DFT results

Compound  Symmetry  System  Theory  Remark  Result
MgPb2I6  C2/m  +3% uniaxial strain along [010], other dimensions held  HSE06+D3(BJ)  without LO-TO splitting  highest zone-center phonon frequency 218 cm⁻¹
PbCd2Se3  P3m1  -  DFT-PBEsol  -  volume 31 Å³ per atom
TaIrSi2  Pmc21  -  DFT-HSE06  -  density of states within about 0.2 eV of the Fermi level 0.172 states/eV per atom
NbSi4C2Ge3  Imm2  -  DFT-r2SCAN  -  formation energy 0.2 eV per atom
RbBeCl3  Cmc21  +1.6% uniaxial deformation along [001]  HISS  -  theoretical band gap 7.4 eV
Be3Hg2ZnS6  P3m1  -2.4% isotropic strain within the (0001) plane  PET-OMat-S (machine-learned potential)  without LO-TO splitting  highest zone-center phonon frequency 628 cm⁻¹
AlBNP  Pmc21  -  vdW-DF2  -  formation energy -0.6 eV per atom
Al4GeHfO10  Amm2  pressure: 5 GPa  DFT-PBEsol  -  volume 10 Å³ per atom
ordered AgGaSe0.5S0.5Te  C2  +1% isotropic strain within the (001) plane  DFT-HSE06  -  theoretical smallest direct gap 1.360 eV; energy relative to the unstrained cell 1.227 meV/atom; mean in-plane stress, positive in tension 0.726 GPa
ScSBr  C2/m  -  DFT (LDA)  doubtful: it includes the strain energy of another functional's geometry  formation energy -1.9 eV per atom
wurtzite indium(III) antimonide  -  -  DFT-PBEsol  -  lowest optical phonon at the zone centre (negative if imaginary) 28.09 cm⁻¹
HfTaW2Si2  Fmm2  -  WC  -  density of states within about 0.2 eV of the Fermi level 0.727 states/eV per atom